Calculated properties

Compound; Symmetry; Theory; Bandwidth of hyperbolic dispersion [eV]; C* (CIE L*C*h); CIE 1976 lightness (L*); red–green coordinate a*; CIE b*; Minimum principal-axis plasma energy ħω_p,min [eV]
orthorhombic La4GeP2; Cmcm, orthorhombic; DFT-r2SCAN; 0.00; 4; 65; 2; -3; 0.81